{"compound": "the reaction Ir(CH2CHCH2)3* + O* → Ir(CH2CHCH2)2(CH2CCH2)* + OH* on Ir(211) precovered with 7.7 O per nm²", "system": "1.82 nm² cell", "method": "rev-vdW-DF2", "remark": "this method missed its lab check on clean surfaces' barriers; the surface itself rearranges; the layer rearranges into a higher form than its reference, and a lower one may exist; it binds differently on the clean surface; the clean surface's cell may differ in width", "transition-state energy relative to that on the clean surface, both referenced to the gas phase [eV]": 2.99}
{"compound": "CH3OH* → CH2OH* + H* reaction on toluene-precovered (1.1 toluene/nm²) Mo(110)", "system": "1.75 nm² cell", "method": "rev-vdW-DF2", "remark": "this method missed its lab check on clean surfaces' barriers; the clean surface's cell may differ in width", "transition-state energy relative to that on the clean surface, both referenced to the gas phase [eV]": 0.08}